r²SCAN+rVV10 shifted to the HSE06 gap predicts that monoclinic TlAuTc2O8 (C2/m) has a computed onset above band gap of 0.05 eV, an onset of direct absorption at 10 per μm of 2.14 eV, a direct absorption at 589 nm of 4.9 per μm and an efficiency of an ideal solar cell 0.5 μm thick by direct absorption of 27.8 %.